First-principles data

[band alignment (HSE06, as a correction to r²SCAN)] monoclinic LaSc(BO₃)₂ (P2₁, No. 4), (001) slab, against: SiC (remark: about 0.7 eV more on a face of like energy): HSE06 valence band offset (hole barrier) from cubic SiC = 1.04 eV, lower of the HSE06 electron and hole injection barriers from cubic SiC at the lowest-energy surface = 1.04 eV